compound; case; method; distance between Cu and its nearest neighbor Se in the 0 charge state [angstrom]; displacement of Cu from the lattice site in charge state 0 [angstrom]; distance between Cu and its nearest neighbor Se in the -1 charge state [angstrom]; displacement of Cu from the lattice site in charge state -1 [angstrom]; distance between Cu and its nearest neighbor Se in the -2 charge state [angstrom]; displacement of Cu from the lattice site in charge state -2 [angstrom]
2H-MoSe2; Cu replacing Mo (Cu_{Mo}); DD-RSH-CAM; 2.42; 0.43; 2.42; 0.46; 2.43; 0.39